Simulation summary

Compound & Space group & Case & Theory & Remark & Substitution energy [eV] \\
\hline
U$_2$N$_2$Te & I4/mmm & C$_{\mathrm{N}}$ defect, site fraction 1/10 & HSE06 & doubtful: it includes the strain energy of another functional's geometry & 2.81 \\
In$_2$GaAl$_3$As$_6$ (indium gallium aluminum arsenide) & P1 & Zn$_{\mathrm{Al}}$ defect (site 2 of 3), site fraction 1/12 & r²SCAN & doubtful & 1.19 \\
In$_5$Ga$_3$PAs$_7$ & Pmm2 & Si$_{\mathrm{Ga}}$ defect (next to 3 As and 1 P), site fraction 1/6 & r2SCAN+SOC & doubtful: it includes the strain energy of another functional's geometry & 1.39 \\
Co-Cu-Al compound CoCu$_2$Al$_2$ & I4mm & Mn$_{\mathrm{Co}}$ defect, site fraction 1/5 & PET-OMat-S (machine-learned potential) & - & 0.52 \\
Li$_2$Cu$_2$TeO$_6$ & C2/m & Hg$_{\mathrm{Li}}$ defect, site fraction 1/8 & r²SCAN & - & 4.91 \\
wurtzite-stannite MgCu$_2$SiS$_4$ & - & Ir$_{\mathrm{Mg}}$ defect, site fraction 1/4 & PET-OMat-S (machine-learned potential) & - & 4.40 \\
tetragonal CaSi$_2$ & - & La$_{\mathrm{Ca}}$ defect, site fraction 1/10 & PET-MAD-S 1.6 (machine-learned potential) & - & -0.99 \\
BiAlO$_3$ (bismuth aluminum oxide) & P4mm & Hg$_{\mathrm{Al}}$ defect, site fraction 1/8 & LDA & doubtful: it includes the strain energy of another functional's geometry & 8.94 \\
rock-salt MgSe & - & Bi$_{\mathrm{Mg}}$ defect, site fraction 1/16 & r2SCAN+D3(BJ) & - & 4.51 \\
Ba-Ni-Al compound BaNi$_2$Al$_9$ & P6/mmm & Cu$_{\mathrm{Ni}}$ defect, site fraction 1/4 & TM & doubtful: it includes the strain energy of another functional's geometry & 1.56 \\
MoSi2-type Ti$_2$Pd & - & Mo$_{\mathrm{Ti}}$ defect, site fraction 1/18 & r²SCAN & doubtful & 1.09 \\
Cu3PSe4 & Pmn21 & S substituting for Se (site 3 of 3), 1 in 16 & PET-MAD-S 1.6 (machine-learned potential) & - & -0.26 \\
Ti2Rh & I4/mmm & W substituting for Rh, 1 in 9 & PET-OMat-S (machine-learned potential) & - & 1.85 \\
Cd$_2$Zn$_2$STe$_3$ & Pm & In$_{\mathrm{Zn}}$ defect (next to 4 Te), site fraction 1/8 & HSE06 & doubtful: it includes the strain energy of another functional's geometry & 1.47 \\
Mo2CrMn3 & R-3m & W substituting for Mo, 1 in 8 & PET-OMat-S (machine-learned potential) & - & -0.07 \\
BaLaSi$_2$ (barium lanthanum silicide) & P2$_1$/m & Sr$_{\mathrm{Ba}}$ defect, site fraction 1/8 & r2SCAN+SOC & doubtful: it includes the strain energy of another functional's geometry & 0.04 \\
PtTa2S4Se2 & - & Br substituting for Se in a sheet, 1 in 10 & r²SCAN & - & 0.12 \\
GdNbO4 & C2/c & Ti substituting for Gd, 1 in 4 & r²SCAN & doubtful: it includes the strain energy of another functional's geometry & 3.38 \\
Fe-Al compound Fe$_5$Al$_8$ & I$\bar{4}$3m & Pt$_{\mathrm{Fe}}$ defect (12-fold site), site fraction 1/10 & r²SCAN & - & -1.13 \\
TaNbW2C3 & R3m & N substituting for C (site 3 of 3), 1 in 12 & r²SCAN & - & -0.75 \\
InBi & P4/nmm & Ge substituting for In, 1 in 16 & TM & doubtful: it includes the strain energy of another functional's geometry & 0.43 \\
Pb$_2$AsI & R3m & S$_{\mathrm{As}}$ defect, site fraction 1/7 & GGA-PBEsol & - & -0.56 \\
Mg$_2$Ge (magnesium germanide) & P4/nmm & Al$_{\mathrm{Mg}}$ defect (12-fold site), site fraction 1/16 & HSE06 & - & 0.20 \\
Sr$_2$Cu$_3$O$_5$ (strontium copper oxide) & Cmmm & Ag$_{\mathrm{Cu}}$ defect (site 1 of 2), site fraction 1/12 & GAM & doubtful: it includes the strain energy of another functional's geometry & 0.84 \\